Simulation summary

- Pt₃SSe₃Te₂ (010) in Cm, 7.8 Å film: SG4 work function 4.9 eV
- Sr₃MnN₃ (0001) in P6₃/m, 5.2 Å film: vdW-DF work function 1.4 eV
- Pd2Au4In3, (001) film, about 8 Å thick (on the ordered crystal's own axes), with Ag for the outermost In: DFT (r2SCAN) work function 4.7 eV
- ZrWGe (001) in Pnma, 12.4 Å film: vdW-DF3-opt1 work function 4.4 eV
- Ti₄MnRh₃ (110) in P4/mmm, 10.5 Å film: DFT-PBEsol work function 4.4 eV
- Y₄AuAl₃ (110) in P4/mmm, 5.0 Å film: TM work function 3.2 eV
- MnFe₃Co (100) in Imm2, 6.0 Å film: DFT (r2SCAN) (remark: doubtful) work function 4.0 eV
- Cu₂HgSiSe₂Te₂ (110) in Fmm2, 8.9 Å film: DFT (LDA) work function 5.2 eV
- ordered RhZn₂Ge₀.₅Si₀.₅ (11-20) in P-6m2, 10.2 Å film: v2-sregTM work function 4.8 eV
- Mg3Ga in P-6m2, (11-20) surface, 7.9 Å film: DFT (LDA) work function 3.7 eV
- RuIr (110) in I4₁/amd, 8.1 Å film: DFT (r2SCAN) work function 4.5 eV
- CrP4, (001) film, about 11 Å thick, with Sb for the outermost P: DFT-PBEsol work function 4.5 eV
- Sb3Se4 in R-3m, sheet, 2 layers: rVV10 work function 4.7 eV
- Ba, film, in (0001) orientation,, about 14 Å thick: hybrid DFT (HSE06) (remark: doubtful: this k-mesh is coarse for a metal) work function 2.4 eV
- TiPt₂Zn₂ (110) in C2/m, 9.8 Å film: r2SCAN+SOC work function 4.9 eV
- V8N in P42/mnm, (100) surface, 4.3 Å film: HISS work function 4.6 eV
- TiIrO₄, film, in (110) orientation,, about 9 Å thick ({100} on the underlying tetragonal axes): DFT (r2SCAN) work function 6.9 eV
- SrMgAg₂Zn₂ (10-10) in P-3m1, 11.7 Å film: DFT-PBEsol work function 4.0 eV
- GeBi2S2Te2 in R3m, sheet, 2 layers: rVV10 (remark: doubtful) work function 4.1 eV
- CaLa₄Au₅ (110) in P4/mmm, 10.4 Å film: r2SCAN+SOC work function 2.8 eV
- ordered Ba₀.₅Sr₀.₅ (110) in I4₁/amd, 10.1 Å film: N12-SX work function 2.3 eV
- ZnVO₃ (100) in Pnma, 7.7 Å film: DFT (r2SCAN) work function 4.8 eV
- FeIr2Rh in I4/mmm, (100) surface, 3.8 Å film: DFT (LDA) work function 5.2 eV
- YPt₅Al₂ (100) in I4/mmm, 6.1 Å film: DFT (r2SCAN) work function 4.4 eV
- Ta₂NbMo₅ (100) in I4/mmm, 11.2 Å film: SG4 work function 4.5 eV
- Sb₄Te₃ (11-20) in R-3m, 4.3 Å film: BEEF-vdW (remark: doubtful) work function 4.6 eV
- La₄Ag₃Sn (100) in I4/mmm, 13.5 Å film: hybrid DFT (HSE06) work function 3.1 eV
- Zr₄PtCu (100) in I422, 13.3 Å film: r2SCAN+SOC work function 3.2 eV
- In₅Sn₂ (001) in C2/m, 22.1 Å film: DFT-PBEsol work function 4.0 eV
- purple plague (AuAl₂) in Fm-3m, (311) slab, 16.3 Å film: PBEsol+D3 work function 4.6 eV
- Ti₆Ir₅ (010) in Cmmm, 19.0 Å film: hybrid DFT (HSE06) work function 4.4 eV
- La₅Ag₄Sn (101) in P4/mmm, 14.6 Å film: DFT (r2SCAN) work function 3.3 eV